{"compound": "(10-13) grain boundary in Ru with O in hole 1 and C in hole 2 and C in hole 3", "method": "PET-MAD (a learned potential)", "mean segregation energy ΔE_seg per point defect [eV]": -0.442, "γGB [J/m2]": -0.331, "excess volume [Å]": 0.845}
{"compound": "oxygen on Zr(0001), after 1 L of O2 at 400 K", "method": "kinetic Monte Carlo on BEEF-vdW (VASP)", "oxygen surface coverage [ML]": 0.24}
{"compound": "O on Ni–Zn–Ni(111) under +2% strain", "method": "BEEF-vdW (VASP)", "oxygen adsorption energy (θ = 1/4 ML) [eV]": -2.14, "differential O adsorption energy from 1/4 to 1/2 ML [eV]": -1.32, "adsorption energy E_ads of the O added between 1/2 and 1 ML [eV]": 0.253, "work-function change Δφ at 1/4 monolayer [eV]": 0.57, "frequency of the oxygen vibration normal to the surface at 1/4 ML coverage [1/cm]": 471}
{"compound": "O2 on W(110) at -3% strain, with oxygen at 3/4 ML", "method": "PET-MAD (a learned potential)", "O2 dissociation barrier [eV]": 0.00, "dissociative adsorption energy of O2 [eV]": -8.56}